First-principles data

| crystal | space group | case | theory | result |
|---|---|---|---|---|
| cubic cobalt aluminide (CoAl) | Pm3̄m, No. 221 | isolated [100] nanowire with a diameter of 0.55 nm, made, modeled as a periodic Al₃Co₃ cell of 6 atoms | DFT-PBEsol | fractional coordination loss 1 − ⟨Z⟩/Z_bulk of the ideal cut (neighbors within 2.93 Å) 43 %; share of atoms with fewer nearest neighbours than in the bulk (ideal cut) 100 % |
| cubic ruthenium aluminide (RuAl) | Pm3̄m, No. 221 | isolated [100] nanowire with a diameter of 1.47 nm, made, modeled as a periodic Al₁₉Ru₁₉ cell of 38 atoms | DFT (r2SCAN) | fractional coordination loss 1 − ⟨Z⟩/Z_bulk of the ideal cut (neighbors within 3.1 Å) 17 %; share of atoms with fewer nearest neighbours than in the bulk (ideal cut) 58 % |
| hexagonal molybdenum phosphide (MoP) | P6̄m2, No. 187 | isolated [0001] nanowire with a diameter of 1.18 nm, made, modeled as a periodic Mo₁₂P₁₂ cell of 24 atoms | DFT (r2SCAN) | fractional coordination loss 1 − ⟨Z⟩/Z_bulk of the ideal cut (neighbors within 2.94 Å) 17 %; share of atoms with fewer nearest neighbours than in the bulk (ideal cut) 50 % |
| cubic cobalt disilicide (CoSi₂) | Fm3̄m, No. 225 | isolated [100] nanowire with a diameter of 1.2 nm, made, modeled as a periodic Co₁₆Si₃₂ cell of 48 atoms | DFT (r2SCAN) | fractional coordination loss 1 − ⟨Z⟩/Z_bulk of the ideal cut (neighbors within 2.76 Å) 19 %; share of atoms with fewer nearest neighbours than in the bulk (ideal cut) 58 % |
| hexagonal osmium (Os) | P6₃/mmc, No. 194 | isolated [0001] nanowire with a diameter of 1.24 nm, made, 37-atom repeat unit | DFT (r2SCAN) | fractional coordination loss 1 − ⟨Z⟩/Z_bulk of the ideal cut (neighbors within 3.21 Å) 20 %; share of atoms with fewer nearest neighbours than in the bulk (ideal cut) 65 % |
| orthorhombic nickel monosilicide (NiSi) | Pnma, No. 62 | isolated [100] nanowire with a diameter of 1.09 nm, made, modeled as a periodic Ni₂₀Si₂₀ cell of 40 atoms | DFT (r2SCAN) | fractional coordination loss 1 − ⟨Z⟩/Z_bulk of the ideal cut (neighbors within 2.72 Å) 20 %; share of atoms with fewer nearest neighbours than in the bulk (ideal cut) 60 % |
| NiAl | Pm-3m | free-standing 0.56 nm diameter [100] nanowire, 6 atoms per repeat, as Al3Ni3 | DFT (r2SCAN) | fractional coordination loss 1 − ⟨Z⟩/Z_bulk of the ideal cut (neighbors within 2.97 Å) 43 %; share of atoms with fewer nearest neighbours than in the bulk (ideal cut) 100 % |
| TiSi2 | Fddd | free-standing 0.75 nm diameter [100] nanowire, with a the shortest axis and c the longest, 15 atoms per repeat, as Ti5Si10 | DFT (r2SCAN) | fractional coordination loss 1 − ⟨Z⟩/Z_bulk of the ideal cut (neighbors within 3.06 Å) 32 %; share of atoms with fewer nearest neighbours than in the bulk (ideal cut) 87 % |
| cubic aluminum (Al) | Fm3̄m, No. 225 | isolated [100] nanowire with a diameter of 1.03 nm, made, 21-atom repeat unit | DFT (r2SCAN) | fractional coordination loss 1 − ⟨Z⟩/Z_bulk of the ideal cut (neighbors within 3.38 Å) 27 %; share of atoms with fewer nearest neighbours than in the bulk (ideal cut) 76 % |
| cubic trimolybdenum silicide (Mo₃Si) | Pm3̄n, No. 223 | isolated [100] nanowire with a diameter of 0.48 nm, made, modeled as a periodic Mo₄Si₂ cell of 6 atoms | DFT (r2SCAN) | fractional coordination loss 1 − ⟨Z⟩/Z_bulk of the ideal cut (neighbors within 3.28 Å) 55 %; share of atoms with fewer nearest neighbours than in the bulk (ideal cut) 100 % |
| hexagonal ruthenium (Ru) | P6₃/mmc, No. 194 | isolated [0001] nanowire with a diameter of 0.64 nm, made, 10-atom repeat unit | DFT (r2SCAN) | fractional coordination loss 1 − ⟨Z⟩/Z_bulk of the ideal cut (neighbors within 3.17 Å) 40 %; share of atoms with fewer nearest neighbours than in the bulk (ideal cut) 100 % |
| orthorhombic platinum silicide (PtSi) | Pnma, No. 62 | isolated [100] nanowire with a diameter of 0.64 nm, made, modeled as a periodic Pt₆Si₆ cell of 12 atoms | DFT (r2SCAN) | fractional coordination loss 1 − ⟨Z⟩/Z_bulk of the ideal cut (neighbors within 2.9 Å) 33 %; share of atoms with fewer nearest neighbours than in the bulk (ideal cut) 92 % |